Relaxed structures from a DFT study of Bi on P's site at the In core of the 30° Shockley partial in InP (F-43m)

They can include metastable forms and reference structures, such as a clean host or a free molecule. Learned potentials proposed many of the starting structures, and made any amorphous part.

The defect in the dipole's cell (BiIn288P287, charge +2), relaxed in r2SCAN:
576
Lattice="22.3452 -20.4671 0.9988 21.172 20.4671 -0.9253 0 0 16.707" pbc="T T T"
P 13.02 9.757 -0.382
P 27.511 9.785 -0.254
In 15.44 10.622 -0.272
In 29.909 10.642 -0.345
P 15.471 13.19 -0.252
P 17.896 6.385 -0.224
P 25.14 6.376 -0.19
In 20.312 7.227 -0.188
In 27.537 7.237 -0.242
P 20.285 9.782 -0.208
In 22.697 10.629 -0.201
P 22.702 13.185 -0.166
In 17.899 14.033 -0.174
In 25.106 14.038 -0.2
P 22.806 2.966 -0.102
In 25.203 3.824 -0.119
P 18 16.593 -0.066
P 25.135 16.592 -0.119
In 20.417 17.47 -0.056
In 15.861 0.438 0.036
In 22.939 0.414 0.03
P 13.523 -0.482 0.14
In 13.548 -3.036 0.292
In 27.935 -2.997 0.276
P 30.525 -7.243 0.403
In 11.177 -6.566 0.482
In 32.944 -6.358 0.505
P 11.228 -4.052 0.492
P 32.981 -3.766 0.451
P 8.739 -7.286 0.617
In 6.352 -3.007 0.736
In 35.426 -2.923 0.856
P 6.394 -0.445 0.869
In 4.063 0.469 0.986
P 42.953 -0.436 1.086
In 40.563 0.432 1.148
P 35.6 -0.375 1.222
P 4.411 3.002 1.24
In 6.864 3.829 1.303
P 6.923 6.386 1.421
In 35.925 3.913 1.519
P 9.976 -0.639 1.631
P 35.971 6.454 1.556
In 9.363 7.195 1.62
P 11.895 2.915 1.72
P 33.522 3.135 1.697
In 31.136 7.306 1.718
P 31.13 9.844 1.733
In 11.799 10.652 1.674
In 14.306 3.813 1.849
P 14.252 6.368 1.773
P 28.754 6.409 1.842
P 16.659 9.781 1.825
In 26.308 10.635 1.841
In 28.798 3.859 1.928
P 21.524 6.376 1.907
In 16.672 7.222 1.855
In 23.931 7.227 1.9
P 23.904 9.781 1.884
In 19.079 10.626 1.882
P 19.099 13.185 1.916
P 26.306 13.187 1.874
In 21.513 14.042 1.932
P 31.257 -0.456 2.024
P 19.183 2.974 1.958
P 26.416 2.974 1.974
In 21.592 3.822 1.976
P 21.583 16.599 2.027
In 23.992 17.469 1.998
P 24.156 -0.444 2.127
In 12.246 0.405 2.144
In 19.348 0.426 2.138
In 26.543 0.422 2.11
In 21.946 -16.615 2.242
P 16.95 -0.43 2.186
P 19.533 -17.479 2.286
P 22.008 -14.06 2.33
In 24.426 -13.211 2.339
In 21.989 -6.395 2.342
P 21.907 -3.841 2.27
In 17.099 -2.981 2.297
In 24.311 -2.995 2.286
In 33.499 0.668 2.326
In 17.207 -13.18 2.394
P 24.444 -10.653 2.372
P 17.201 -10.632 2.423
In 19.611 -9.79 2.375
In 26.865 -9.814 2.419
P 26.851 -7.253 2.39
P 19.579 -7.237 2.358
In 14.752 -6.4 2.446
P 14.707 -3.846 2.407
P 29.217 -3.846 2.37
In 31.633 -2.968 2.441
In 29.27 -6.408 2.469
In 9.965 -3.102 2.475
P 31.729 -10.694 2.567
In 12.374 -9.807 2.566
P 12.357 -7.262 2.607
P 34.169 -7.235 2.614
In 7.535 -6.436 2.714
In 36.601 -6.408 2.823
P 7.564 -3.887 2.773
In 7.826 0.428 2.8
P 36.67 -3.841 2.913
In 39.119 -3.01 3.009
P 2.976 -0.438 3.093
In 0.592 0.438 3.145
P 39.363 -0.457 3.215
In 36.979 0.387 3.304
P 8.137 2.926 3.375
P 37.102 2.965 3.555
In 10.595 3.718 3.746
P 10.587 6.302 3.73
In 34.773 7.287 3.66
In 32.372 3.998 3.816
P 32.347 6.521 3.8
In 13.004 7.2 3.838
P 13.011 9.775 3.778
In 29.922 10.668 3.834
In 27.543 7.258 3.929
P 27.521 9.807 3.923
In 15.435 10.626 3.901
P 15.462 13.193 3.92
P 15.531 2.96 3.972
P 30.033 2.978 3.982
In 17.954 3.814 4.031
P 17.891 6.371 3.955
P 25.148 6.385 3.987
In 20.308 7.22 3.991
P 20.291 9.778 3.97
In 22.702 10.633 3.976
P 22.72 13.192 4.01
In 17.888 14.034 4.004
In 25.128 14.054 3.977
In 30.114 0.403 4.148
P 22.81 2.973 4.075
In 25.205 3.832 4.053
P 17.956 16.594 4.098
P 25.202 16.614 4.056
In 20.379 17.462 4.117
P 27.732 -0.451 4.219
P 20.578 -0.437 4.217
In 15.664 0.418 4.238
In 22.966 0.424 4.208
P 23.136 -17.473 4.326
In 25.558 -16.612 4.335
In 18.326 -16.618 4.382
P 25.631 -14.056 4.431
In 20.804 -13.204 4.424
P 23.203 -7.244 4.437
In 18.376 -6.393 4.449
P 18.307 -3.841 4.381
P 25.548 -3.849 4.383
In 20.702 -2.988 4.35
In 27.961 -2.999 4.425
P 13.224 -0.438 4.369
P 18.393 -14.06 4.465
In 28.057 -13.214 4.501
P 28.092 -10.65 4.519
P 20.813 -10.647 4.46
In 16.003 -9.79 4.523
In 23.228 -9.802 4.456
P 15.973 -7.243 4.517
In 25.621 -6.407 4.466
P 32.999 -3.742 4.543
In 13.476 -2.986 4.474
P 13.602 -10.645 4.619
In 30.519 -9.808 4.633
P 30.533 -7.23 4.572
In 11.114 -6.351 4.669
In 32.953 -6.333 4.668
P 11.059 -3.764 4.687
P 8.734 -7.251 4.796
In 6.444 -3 4.904
In 35.464 -2.985 5.01
P 6.737 -0.441 4.994
In 4.293 0.428 5.131
In 33.594 0.659 5.137
P 42.893 -0.445 5.276
In 40.514 0.432 5.338
P 35.839 -0.472 5.438
P 4.447 2.981 5.407
In 6.887 3.813 5.46
P 6.935 6.376 5.584
In 35.961 3.915 5.654
P 35.984 6.455 5.73
In 9.367 7.196 5.788
In 11.798 10.656 5.842
P 11.843 2.88 5.924
P 33.576 3.108 5.869
P 14.238 6.343 5.942
In 31.134 7.312 5.9
P 31.129 9.848 5.914
In 14.277 3.781 6.032
In 28.8 3.859 6.033
P 28.753 6.41 6.008
In 16.659 7.211 6.028
P 16.654 9.774 5.995
In 26.306 10.63 6.021
P 19.189 2.975 6.134
P 26.418 2.976 6.144
P 21.526 6.377 6.085
In 23.932 7.226 6.074
P 23.902 9.78 6.063
In 19.075 10.622 6.053
P 19.1 13.182 6.085
P 26.3 13.181 6.059
In 21.515 14.041 6.102
In 23.997 17.479 6.15
P 31.481 -0.37 6.226
In 21.595 3.824 6.153
P 21.591 16.6 6.18
P 16.97 -0.439 6.286
P 24.154 -0.442 6.317
In 19.361 0.426 6.278
In 26.54 0.425 6.29
In 21.935 -16.611 6.417
P 21.908 -3.84 6.449
In 24.311 -2.994 6.446
P 19.522 -17.479 6.456
P 22.004 -14.055 6.506
In 24.421 -13.199 6.516
P 24.447 -10.642 6.547
P 19.58 -7.235 6.542
In 21.99 -6.394 6.522
P 14.708 -3.855 6.535
P 29.249 -3.819 6.527
In 17.098 -2.988 6.458
In 31.667 -2.915 6.529
In 17.217 -13.177 6.564
P 17.205 -10.628 6.606
In 19.615 -9.788 6.553
In 26.87 -9.802 6.598
P 26.863 -7.239 6.564
In 14.758 -6.406 6.603
In 29.285 -6.387 6.634
In 12.105 0.398 6.564
P 31.731 -10.694 6.738
In 12.373 -9.81 6.696
P 12.359 -7.267 6.696
P 34.165 -7.23 6.783
In 7.529 -6.45 6.907
In 9.93 -3.101 6.917
In 36.603 -6.426 7.008
P 7.533 -3.905 6.997
P 36.666 -3.861 7.106
In 39.11 -3.009 7.193
P 3.002 -0.426 7.185
In 7.683 0.443 7.226
In 0.608 0.438 7.272
P 39.355 -0.454 7.439
In 36.998 0.463 7.5
P 8.092 2.96 7.576
P 9.933 -0.63 7.741
P 37.122 3.01 7.726
In 34.771 7.313 7.819
In 10.562 3.734 7.941
In 32.357 3.952 7.93
P 10.577 6.311 7.907
P 13.022 9.755 7.931
P 32.362 6.485 7.968
In 13.004 7.186 8.006
In 29.908 10.642 8.018
P 15.556 2.97 8.145
P 30.001 3.042 8.14
P 17.895 6.387 8.13
In 27.539 7.235 8.103
P 20.284 9.783 8.148
P 27.512 9.785 8.101
In 15.44 10.62 8.077
P 15.472 13.188 8.101
In 30.151 0.507 8.223
In 17.965 3.835 8.202
In 25.205 3.826 8.225
P 25.141 6.378 8.166
In 20.31 7.228 8.166
In 22.696 10.63 8.153
P 22.702 13.185 8.188
In 17.9 14.032 8.176
In 25.106 14.039 8.155
P 25.135 16.592 8.235
P 22.808 2.968 8.253
P 18.002 16.594 8.251
In 20.42 17.468 8.283
P 20.54 -0.431 8.402
P 27.795 -0.435 8.37
In 15.859 0.438 8.391
In 22.942 0.417 8.391
P 23.141 -17.474 8.492
In 25.567 -16.615 8.494
P 25.539 -3.844 8.545
In 20.697 -2.982 8.529
P 13.522 -0.482 8.495
In 18.358 -16.604 8.561
P 18.4 -14.051 8.642
P 25.633 -14.059 8.596
In 20.811 -13.198 8.602
P 20.819 -10.643 8.636
In 23.233 -9.798 8.634
P 23.212 -7.242 8.613
In 18.365 -6.385 8.627
In 25.628 -6.402 8.639
P 18.293 -3.831 8.561
In 13.548 -3.035 8.648
In 27.941 -2.993 8.559
In 28.063 -13.228 8.668
P 28.091 -10.661 8.693
In 15.991 -9.781 8.697
P 15.957 -7.23 8.698
P 30.525 -7.24 8.743
P 32.971 -3.755 8.652
P 13.577 -10.609 8.793
In 30.519 -9.822 8.81
In 11.176 -6.565 8.837
In 32.941 -6.354 8.842
P 11.227 -4.052 8.848
P 8.739 -7.286 8.976
In 6.352 -3.006 9.09
In 35.418 -3.01 9.178
P 6.395 -0.445 9.223
In 4.062 0.467 9.342
P 42.957 -0.439 9.452
In 40.569 0.434 9.52
P 35.716 -0.447 9.55
P 4.408 3 9.594
In 6.862 3.825 9.656
In 35.991 3.947 9.818
P 6.921 6.38 9.774
In 33.544 0.686 9.908
P 35.978 6.476 9.893
P 9.976 -0.64 9.984
P 33.57 3.165 10.044
In 9.361 7.186 9.971
In 11.812 10.609 9.999
P 11.893 2.916 10.072
P 14.247 6.372 10.119
In 31.146 7.288 10.07
P 31.135 9.829 10.092
In 14.304 3.816 10.2
In 28.79 3.861 10.234
P 28.758 6.408 10.191
In 16.668 7.223 10.208
P 16.655 9.783 10.179
P 23.902 9.782 10.239
In 19.075 10.629 10.235
In 26.306 10.634 10.195
P 26.305 13.187 10.228
P 19.181 2.975 10.311
P 26.417 2.972 10.321
In 21.589 3.825 10.328
P 21.522 6.378 10.261
In 23.928 7.229 10.252
P 19.097 13.189 10.27
In 21.512 14.043 10.286
P 31.336 -0.351 10.386
In 26.58 0.423 10.448
P 21.578 16.601 10.375
In 23.989 17.468 10.35
In 31.525 -2.902 10.537
P 16.947 -0.429 10.541
P 24.187 -0.44 10.479
In 12.245 0.406 10.498
In 19.345 0.427 10.493
P 19.538 -17.476 10.637
In 21.952 -16.613 10.594
P 21.925 -3.835 10.621
In 24.334 -2.993 10.631
P 22.008 -14.057 10.683
In 17.222 -13.17 10.737
In 24.427 -13.21 10.691
P 24.444 -10.651 10.724
In 19.617 -9.784 10.725
P 19.585 -7.232 10.711
P 26.856 -7.248 10.741
In 21.996 -6.39 10.694
P 29.166 -3.839 10.676
In 17.1 -2.981 10.654
P 17.206 -10.624 10.774
In 26.864 -9.812 10.771
In 14.752 -6.401 10.799
In 29.281 -6.413 10.809
P 14.708 -3.847 10.762
In 9.964 -3.102 10.83
P 31.728 -10.705 10.918
In 12.375 -9.811 10.917
P 34.186 -7.289 10.928
P 12.357 -7.266 10.961
In 7.533 -6.434 11.069
P 7.562 -3.885 11.128
In 36.605 -6.42 11.183
P 36.72 -3.841 11.245
In 7.826 0.426 11.154
In 39.155 -3.013 11.333
P 2.977 -0.44 11.451
In 0.593 0.436 11.508
P 39.312 -0.445 11.577
In 36.966 0.511 11.645
P 8.137 2.925 11.729
P 37.114 3.045 11.901
In 34.783 7.278 12.01
In 10.595 3.716 12.1
P 10.586 6.299 12.084
P 13.009 9.767 12.131
In 32.328 3.946 12.161
P 32.364 6.472 12.15
In 13.005 7.194 12.191
In 29.922 10.665 12.185
P 15.528 2.965 12.326
P 29.989 3.013 12.339
P 17.887 6.373 12.308
P 25.146 6.384 12.338
In 20.304 7.222 12.344
In 27.54 7.254 12.279
P 20.287 9.78 12.324
P 27.521 9.803 12.275
In 15.431 10.624 12.257
In 22.699 10.634 12.33
P 15.464 13.195 12.28
In 25.126 14.053 12.331
P 22.81 2.971 12.423
In 17.951 3.816 12.385
In 25.202 3.832 12.4
P 22.717 13.193 12.364
In 17.891 14.042 12.357
P 25.197 16.613 12.411
In 30.133 0.479 12.519
P 17.958 16.605 12.451
In 20.383 17.462 12.471
P 20.581 -0.438 12.565
P 27.779 -0.446 12.568
In 15.661 0.422 12.592
In 22.97 0.421 12.55
P 23.132 -17.476 12.682
In 18.365 -16.592 12.736
In 25.555 -16.62 12.69
P 18.315 -3.841 12.734
P 25.565 -3.842 12.737
In 20.713 -2.989 12.702
P 13.222 -0.437 12.723
P 25.62 -14.066 12.785
P 18.397 -14.04 12.819
In 20.812 -13.194 12.778
P 20.816 -10.638 12.813
In 23.232 -9.796 12.81
P 23.21 -7.238 12.79
In 18.377 -6.393 12.802
In 25.629 -6.403 12.82
Bi 33.004 -3.735 12.847
In 13.476 -2.986 12.828
In 27.982 -2.997 12.783
In 28.046 -13.235 12.854
P 28.066 -10.677 12.872
In 16.003 -9.794 12.875
P 30.488 -7.289 12.929
P 15.974 -7.246 12.87
P 13.601 -10.654 12.971
In 30.491 -9.857 12.988
In 32.95 -6.578 13.032
In 11.114 -6.355 13.023
P 11.059 -3.767 13.04
P 8.734 -7.254 13.149
In 6.44 -3 13.258
P 6.739 -0.441 13.348
In 35.677 -2.927 13.4
In 4.296 0.425 13.486
P 42.872 -0.443 13.629
In 40.491 0.441 13.697
P 35.765 -0.37 13.752
P 4.447 2.978 13.761
In 6.887 3.808 13.815
P 6.932 6.369 13.938
In 35.986 3.93 14.034
P 35.976 6.463 14.094
In 9.365 7.186 14.144
P 33.564 3.145 14.246
In 31.137 7.298 14.247
In 11.808 10.612 14.222
In 33.552 0.653 14.271
P 11.843 2.882 14.28
P 14.233 6.349 14.303
P 31.131 9.836 14.258
In 14.276 3.786 14.389
In 28.771 3.87 14.427
P 21.525 6.376 14.436
P 28.75 6.414 14.362
In 16.657 7.211 14.384
In 23.931 7.225 14.427
P 16.651 9.775 14.352
P 23.901 9.778 14.414
In 19.072 10.625 14.408
In 26.305 10.628 14.372
P 19.098 13.186 14.439
P 26.299 13.179 14.411
P 19.189 2.974 14.485
P 26.402 2.971 14.495
In 21.596 3.823 14.504
In 21.514 14.043 14.457
P 21.583 16.602 14.54
In 23.993 17.478 14.506
P 16.969 -0.439 14.637
In 19.361 0.425 14.626
In 26.535 0.421 14.636
P 24.152 -0.447 14.658
P 31.342 -0.404 14.66
P 19.517 -17.473 14.819
In 21.935 -16.61 14.775
P 21.918 -3.84 14.804
In 17.099 -2.989 14.809
In 24.326 -2.998 14.809
P 22.001 -14.055 14.862
In 17.217 -13.174 14.925
In 24.418 -13.202 14.871
P 24.441 -10.645 14.902
In 19.614 -9.787 14.908
P 19.58 -7.235 14.895
P 26.856 -7.246 14.922
In 21.991 -6.394 14.875
P 14.708 -3.857 14.887
P 29.187 -3.835 14.93
In 12.105 0.399 14.918
P 17.202 -10.627 14.961
In 26.863 -9.809 14.954
P 12.36 -7.274 15.048
In 14.758 -6.409 14.956
In 29.281 -6.408 15.005
P 31.728 -10.707 15.095
In 12.375 -9.817 15.051
In 31.58 -2.951 15.123
P 34.18 -7.287 15.179
In 7.527 -6.45 15.258
P 7.531 -3.905 15.349
In 9.929 -3.102 15.269
In 36.603 -6.418 15.363
P 36.714 -3.844 15.523
P 3 -0.427 15.536
In 39.147 -3.006 15.575
In 0.606 0.438 15.618
In 7.684 0.443 15.581
P 39.301 -0.441 15.782
In 36.943 0.496 15.926
P 8.093 2.96 15.932
P 9.934 -0.63 16.095
P 37.11 3.037 16.114
In 34.765 7.306 16.199
In 10.563 3.734 16.298
P 10.578 6.311 16.265
P 32.351 6.49 16.321
In 32.324 3.959 16.36
In 13.004 7.188 16.376
P 15.557 2.97 16.499
P 29.972 3.038 16.516
In 17.967 3.834 16.556
P 20.537 -0.433 16.75
P 27.732 -0.446 16.731
In 30.076 0.506 16.695
P 23.141 -17.475 16.847
In 25.567 -16.616 16.848
In 18.352 -16.597 16.927
P 18.291 -3.833 16.912
P 25.533 -3.85 16.924
In 20.695 -2.984 16.879
P 25.632 -14.06 16.951
P 18.397 -14.045 17.002
In 20.808 -13.198 16.959
In 28.062 -13.23 17.021
P 28.09 -10.663 17.047
P 20.816 -10.644 16.992
In 23.23 -9.801 16.991
P 23.206 -7.245 16.969
In 18.363 -6.387 16.981
In 25.622 -6.407 16.998
In 15.988 -9.784 17.056
P 15.955 -7.232 17.051
P 13.575 -10.614 17.151
In 30.517 -9.822 17.163
